{"formula": "cesium silver chloride (CsAg₂Cl₃)", "sg": "Immm", "xc": "r2SCAN+rVV10", "electrons per atom (filled shells, Cs 5p)": 6.0, "band centre from the valence band top (filled shells, Cs 5p) [eV]": -7.72, "electrons per atom (filled shells, Ag 4d)": 9.9, "band centre from the valence band top (filled shells, Ag 4d) [eV]": -2.31, "electrons per atom (filled shells, Cl 3p)": 5.7, "band centre from the valence band top (filled shells, Cl 3p) [eV]": -3.11}
{"formula": "C₁₃H₁₄N₂O₂", "sg": "P-1", "xc": "r2SCAN+rVV10", "electrons per atom (filled shells, N 2p)": 3.2, "band centre from the valence band top (filled shells, N 2p) [eV]": -3.80}
{"formula": "intermetallic MgNiZn₂", "sg": "I4/mmm", "xc": "r2SCAN", "electrons per atom (filled shells, Ni 3d)": 9.1, "band centre from the Fermi level (filled shells, Ni 3d) [eV]": -1.70, "electrons per atom (filled shells, Zn 3d)": 10, "band centre from the Fermi level (filled shells, Zn 3d) [eV]": -7.65}
{"formula": "intermetallic La₂Pt₃Sn₅", "sg": "Cmc2₁", "xc": "r2SCAN", "electrons per atom (filled shells, Sn 5s)": 1.4, "band centre from the Fermi level (filled shells, Sn 5s) [eV]": -7.89, "electrons per atom (filled shells, Sn 5p)": 2.6, "band centre from the Fermi level (filled shells, Sn 5p) [eV]": -3.61}